DFT results

| Crystal | Space group | Theory | Remark | Mixing enthalpy with respect to P4/mmm YBi2O4Br and P4/mmm YSb2O4Br [meV per atom] |
|---|---|---|---|---|
| YBiSbO4Br | I4/mmm | DFT-PBE | doubtful: it includes the strain energy of another functional's geometry | -12.29 |